First-principles data

Pt3AuZn2 in P4/mmm; SOGGA; volume: 14 Å³ per atom
K2TeBr4I2 in I4/m; hybrid DFT (HSE06); computed smallest direct gap: 2.835 eV; hole mass (harmonic mean over directions): 1.084 m_e; shear modulus (Hill average): 3.98 GPa; Young's modulus (Hill average): 10.19 GPa; elastic constant C11: 11.03 GPa; elastic constant C12: 3.52 GPa